[r2SCAN meta-GGA] K2Pt3O8 (C2/m): bulk modulus B = 72 GPa
[r2SCANh] Hg₄ZnSe₅ (R3m): ΔEf = -0.39 eV per atom